Simulation summary

- orthorhombic NbNi4Rh2W (space group No. 65): RPA@r2SCAN mixing enthalpy with respect to P4/mmm WRhNi2 and P4/mmm NbRhNi2 6.867 meV atom⁻¹
- Nb3WRh4Ni8 (space group I4/mmm): DFT (LDA) (remark: doubtful: it includes the strain energy of another functional's geometry) mixing enthalpy with respect to P4/mmm WRhNi2 and P4/mmm NbRhNi2 3.215 meV atom⁻¹